Simulation summary

Crystal & Symmetry & Method & Remark & Formation energy [eV per atom] \\
\hline
monoclinic potassium hexabromohafnate (K$_{2}$HfBr$_{6}$) & C2/m & GGA-PBEsol & - & -1.75 \\
CdB2ZrS3O3 & P1 & SCAN+rVV10 & - & -1.84 \\
monoclinic BaGeS$_{2}$ & Pm & PBEsol+D3 & - & -1.50 \\
monoclinic BeBr$_{2}$I$_{2}$Zn & C2 & PBEsol+D3(BJ) & doubtful: it includes the strain energy of another functional's geometry & -0.99 \\